Calculated properties

At the HSEsol level, a (001) slab of RhTi$_{2}$ (space group I4/mmm) (19.4 Å slab) shows a calculated electronic band gap of 0.00 eV. Experiment gives bulk RhTi2 (phase not stated) a band gap of 0 eV (a metal, no gap). At the PBEsol level, a (10$\bar{1}$0) slab of InPd$_{2}$Ce (space group P6$_{3}$/mmc) (8.0 Å slab) shows a calculated electronic band gap of 0.00 eV. When bulk InPd2Ce (P63/mmc) is measured, the band gap is 0 eV (a metal, no gap). At the HSE03 level, the (001) surface of YSc2Te4 (space group C2/m) (6.4 Å film) shows a calculated electronic band gap of 0.00 eV. According to HISS, a freestanding sheet of Mo$_{3}$Ta$_{2}$S$_{10}$ (space group Cm) (2 monolayers) has a calculated electronic band gap of 0.00 eV.